Simulation summary

tetragonal lead titanium oxide, palladium dopant on a titanium site (Pd_Ti) by HSE06 → distance from the Pd atom to its nearest neighbour, O (charge 0) 1.93 Å, displacement of the Pd atom from the lattice site (charge 0) 0.36 Å, distance from the Pd atom to its nearest neighbour, O (charge -1) 2.01 Å, displacement of the Pd atom from the lattice site (charge -1) 0.19 Å, distance from the Pd atom to its nearest neighbour, O (charge -2) 2.01 Å, displacement of the Pd atom from the lattice site (charge -2) 0.25 Å